Computed values

We ran r2SCAN on HSE06 geometries on Ca on Al's site next to Zr on Al's site in wurtzite AlN in P63mc (charge -1, spin 1/2, about Cs symmetry, nucleus: N with 2 Al at 1.81 Å, 1 Zr at 2.09 Å and 1 Ca at 2.21 Å, 2.09 Å from the atom with the most spin) and found that its ¹⁴N quadrupole coupling constant e²qQ/h is -1.05 MHz and its local spin population from Voronoi analysis is 0.049 electrons.
We ran r2SCAN on HSE06 geometries on an aluminum–beryllium defect pair (Al_B–Be_B) in hexagonal boron nitride (at the measured lattice, charge 0, spin 1/2, about C1 symmetry, nucleus: N with 3 B at 1.43 to 1.47 Å, 2.46 Å from the atom with the most spin) and found that its ¹⁴N quadrupole coupling constant e²qQ/h is 0.49 MHz and its local spin population from Voronoi analysis is 0.025 electrons.
When Ca on Ga's site next to Si on Ga's site in wurtzite GaN in P63mc (charge +1, spin 1/2, about C1 symmetry, nucleus: N with 3 Ga at 1.96 to 1.98 Å and 1 Ca at 2.26 Å, with the most spin) is calculated with r2SCAN on HSE06 geometries, the ¹⁴N quadrupole coupling constant e²qQ/h is 2.80 MHz and the local spin population from Voronoi analysis is 0.642 electrons.